## InGaZnO4 with an amorphous structure, nearest metal to an H on metal at an O vacancy holding one H (charge -1; with two electrons trapped on metals)
r²SCAN ΔSCF results
remark: not checked against measurements; a learned potential made the glass; most sites may ionize in a larger cell; some sites include a lasting rearrangement of the glass; most sites are probably less stable than at charge +1
1σ spread of the Ga 2p core-level binding-energy shift over 18 sites where that atom is Ga: 0.20 eV
1σ spread of the In 3d core-level binding-energy shift over 13 sites where that atom is In: 0.24 eV

## non-crystalline In–Ga–Zn oxide with [In]:[Ga]:[Zn] = 1:2:1, metal atom (of those within 4 Å) whose 1s level changes most at an O vacancy (charge +2)
HSE06 ΔSCF on r²SCAN geometries results
remark: not checked against measurements; a learned potential made the glass; some sites include a lasting rearrangement of the glass
1σ spread of the Ga 2p core-level binding-energy shift over 7 sites where that atom is Ga: 0.35 eV
1σ spread of the In 3d core-level binding-energy shift over 4 sites where that atom is In: 0.44 eV
1σ spread of the Zn 2p core-level binding-energy shift over 5 sites where that atom is Zn: 0.48 eV